First-principles data

DFT (r2SCAN) run on tetragonal N1 Ti1 V2(001) surface in P4/nmm, tetragonal finished: specific surface energy = 1.89 J m⁻²
DFT (r2SCAN) run on tetragonal Ag1 Al1 Sc4 Si4(100) surface in P4/m, tetragonal finished: specific surface energy = 1.44 J m⁻²